Simulation summary

Crystal; Theory; Remark; Result
gas-phase reaction WI3 → WI2 + I; r2SCAN-D4//PBE0-D3(BJ); not checked against measurements; molar enthalpy of reaction at 298 K 295.1 kJ mol⁻¹
the gas-phase reaction BiH2(NMe2) → BiH3 + MeN=CH2; r2SCAN-D4//PBE0-D3(BJ); not checked against measurements; reaction enthalpy change, ΔH_rxn (298 K) 69.0 kJ mol⁻¹